DFT results

initially bare (110)-oriented rutile TiO2 after a surface uptake of 7.8 × 10¹⁴ HCl/cm², removal of one surface atom as H2O(g), 1.15 nm² surface cell | r²SCAN+rVV10 (remark: not checked against measurements; a rebuilt layer, which a real surface needn't reach; an upper bound; sensitive to the slab's thickness) | ΔE_rem (minimum over sites found, any ligands supplied by the surface): 0.84 eV
initially bare Al(100), after adsorbing 3.1 O per nm², removal of one surface atom as Al(g), 1.27 nm² cell | RPBE//r²SCAN+rVV10 (remark: not checked against measurements; a rebuilt layer, which a real surface needn't reach; an upper bound) | ΔE_rem (minimum over sites found, any ligands supplied by the surface): 3.58 eV
initially unpassivated nickel (111) surface with hydrogen adsorbed to an areal density of 6.4 atoms/nm², removal of one surface atom as Ni(g), 0.62 nm² surface cell | r²SCAN+rVV10 (remark: not checked against measurements; an upper bound) | ΔE_rem (minimum over sites found, any ligands supplied by the surface): 6.11 eV
bare InP(110) following fluorine adsorption, 2.7 × 10¹⁴ cm⁻² F added, removal of one surface atom as In(g), 1.47 nm² surface cell | r²SCAN+rVV10 (remark: not checked against measurements; a rebuilt layer, which a real surface needn't reach; an upper bound) | ΔE_rem (minimum over sites found, any ligands supplied by the surface): 4.23 eV
(2×1)-reconstructed Si(100) with OH/H-capped dimers (one of each per dimer), every OH on the same side of the row, removal of one surface atom as SiH(g), 1.18 nm² surface cell | r²SCAN+rVV10 (remark: not checked against measurements; an upper bound) | ΔE_rem (minimum over sites found, any ligands supplied by the surface): 6.89 eV
Si0.5Ge0.5(100)-(2×1), initially with one H on each dimer atom, in which 6.5 H per nm² have been swapped for Br, removal of one surface atom as GeBr4(g), 1.23 nm² surface cell | HSE06//r²SCAN+rVV10 (remark: not checked against measurements; an upper bound; one random arrangement of the alloy) | ΔE_rem (minimum over sites found, any ligands supplied by the surface): 6.04 eV
bare TiN(100) following bromine adsorption, 11.2 × 10¹⁴ cm⁻² Br added, removal of one surface atom as TiBr4(g), 0.71 nm² surface cell | r²SCAN+rVV10 (remark: not checked against measurements; a rebuilt layer, which a real surface needn't reach; an upper bound) | ΔE_rem (minimum over sites found, any ligands supplied by the surface): 0.49 eV
rearranged OH-terminated amorphous Al2O3 with 3.6 OH/nm² replaced by Cl, removal of one surface atom as AlCl3(g), 1.11 nm² surface cell | r²SCAN+rVV10 (remark: not checked against measurements; a rebuilt layer, which a real surface needn't reach; an upper bound; one patch of a glass that a learned potential made) | ΔE_rem (minimum over sites found, any ligands supplied by the surface): 5.34 eV
initially bare Ru(0001), after adsorbing 5.3 Br per nm², removal of one surface atom as RuBr4(g), 0.76 nm² cell | rev-vdW-DF2//r²SCAN+rVV10 (remark: not checked against measurements; an upper bound) | ΔE_rem (minimum over sites found, any ligands supplied by the surface): 10.93 eV
(0001) surface of AlN, three quarters of its topmost aluminum atoms capped by NH2 and the remainder by NH3, after exchanging 6.0 NH2 per square nanometer for bromine, removal of one surface atom as AlBr3(g), 1.00 nm² surface cell | rev-vdW-DF2//r²SCAN+rVV10 (remark: not checked against measurements; a rebuilt layer, which a real surface needn't reach; an upper bound; the polar slab has an unscreened field) | ΔE_rem (minimum over sites found, any ligands supplied by the surface): 3.34 eV
initially bare Ge(100), with buckled dimers (p(2×2)), after adsorbing 3.1 HF per nm², removal of one surface atom as GeF(g), 1.28 nm² cell | HSE06//r²SCAN+rVV10 (remark: not checked against measurements; an upper bound) | ΔE_rem (minimum over sites found, any ligands supplied by the surface): 4.78 eV
otherwise bare In2O3(111) slab in the bixbyite structure carrying 3.4 adsorbed HBr per nm², removal of one surface atom as H2O(g), 1.78 nm² surface cell | HSE06//r²SCAN+rVV10 (remark: not checked against measurements; an upper bound) | ΔE_rem (minimum over sites found, any ligands supplied by the surface): 0.57 eV
aminated m-HfO2(001) (initially 3.8 μ-NH2 nm⁻² and 3.8 μ-OH nm⁻²) at an adsorbed HCl coverage of 1.9 nm⁻², removal of one surface atom as H2O(g), 1.05 nm² surface cell | rev-vdW-DF2//r²SCAN+rVV10 (remark: not checked against measurements; a rebuilt layer, which a real surface needn't reach; an upper bound; the starting surface has a lower form) | ΔE_rem (minimum over sites found, any ligands supplied by the surface): 2.08 eV
initially unpassivated molybdenum (100) surface with sulfur adsorbed to an areal density of 5.1 atoms/nm², removal of one surface atom as Mo(g), 0.79 nm² surface cell | r²SCAN+rVV10 (remark: not checked against measurements; an upper bound; r2SCAN+rVV10's magnetism here may be an artefact) | ΔE_rem (minimum over sites found, any ligands supplied by the surface): 6.59 eV
rearranged form of amorphous SiO2 with F, after adsorbing 5.5 HF per nm², removal of one surface atom as H2O(g), 1.45 nm² cell | r²SCAN+rVV10 (remark: not checked against measurements; a rebuilt layer, which a real surface needn't reach; an upper bound; one patch of a glass that a learned potential made) | ΔE_rem (minimum over sites found, any ligands supplied by the surface): 0.69 eV
initially clean NiSi(010) (Pnma setting, b the shortest axis) after adsorption of 7.1 Br/nm², removal of one surface atom as NiBr2(g), 1.13 nm² surface cell | r²SCAN+rVV10 (remark: not checked against measurements; a rebuilt layer, which a real surface needn't reach; an upper bound; the starting surface has a lower form) | ΔE_rem (minimum over sites found, any ligands supplied by the surface): 4.19 eV
initially unpassivated copper (100) surface with bromine adsorbed to an areal density of 15.8 atoms/nm², removal of one surface atom as CuBr2(g), 1.01 nm² surface cell | rev-vdW-DF2//r²SCAN+rVV10 (remark: not checked against measurements; a rebuilt layer, which a real surface needn't reach; an upper bound) | ΔE_rem (minimum over sites found, any ligands supplied by the surface): 2.20 eV
initially clean amorphous InGaZnO4 after adsorption of 7.7 HBr/nm², removal of one surface atom as GaBr3(g), 1.16 nm² surface cell | r²SCAN+rVV10 (remark: not checked against measurements; a rebuilt layer, which a real surface needn't reach; an upper bound; one patch of a glass that a learned potential made) | ΔE_rem (minimum over sites found, any ligands supplied by the surface): 2.75 eV
MoS2 monolayer with an Cl adatom density of 2.9 nm⁻², removal of one surface atom as SCl2(g), 1.40 nm² surface cell | RPBE//r²SCAN+rVV10 (remark: not checked against measurements; a rebuilt layer, which a real surface needn't reach; an upper bound; this coverage is unstable against its neighbours, or a lower structure was missed) | ΔE_rem (minimum over sites found, any ligands supplied by the surface): 2.42 eV
F-substituted β-Si3N4(0001) (6.0 F/nm² and 6.0 NH/nm² before substitution, 1.3 N/nm² removed, 3 F added per N removed), removal of one surface atom as SiF4(g), 1.50 nm² surface cell | HSE06//r²SCAN+rVV10 (remark: not checked against measurements; a rebuilt layer, which a real surface needn't reach; an upper bound) | ΔE_rem (minimum over sites found, any ligands supplied by the surface): 3.32 eV
initially adsorbate-free β-Ga2O3(010) surface in a rearranged configuration, with O atoms replaced at an areal density of 2.9 nm⁻², each by 2 Cl, removal of one surface atom as GaCl3(g), 1.37 nm² surface cell | HSE06//r²SCAN+rVV10 (remark: not checked against measurements; a rebuilt layer, which a real surface needn't reach; an upper bound) | ΔE_rem (minimum over sites found, any ligands supplied by the surface): 2.81 eV
GaN(10-10) slab with 4.1 HF per nm² adsorbed on its originally bare surface, removal of one surface atom as GaF3(g), 0.99 nm² surface cell | rev-vdW-DF2//r²SCAN+rVV10 (remark: not checked against measurements; an upper bound) | ΔE_rem (minimum over sites found, any ligands supplied by the surface): 6.32 eV
hydroxylated wz-ZnO(0001) with a bridging OH density of 5.6 nm⁻², after HF adsorption to 7.4 nm⁻², removal of one surface atom as H2O(g), 1.08 nm² surface cell | r²SCAN+rVV10 (remark: not checked against measurements; a rebuilt layer, which a real surface needn't reach; an upper bound; the polar slab has an unscreened field) | ΔE_rem (minimum over sites found, any ligands supplied by the surface): 0.89 eV
MgO(100) slab with 2.8 HF per nm² adsorbed on its originally bare surface, removal of one surface atom as H2O(g), 1.41 nm² surface cell | r²SCAN+rVV10 (remark: not checked against measurements; a rebuilt layer, which a real surface needn't reach; an upper bound) | ΔE_rem (minimum over sites found, any ligands supplied by the surface): 2.15 eV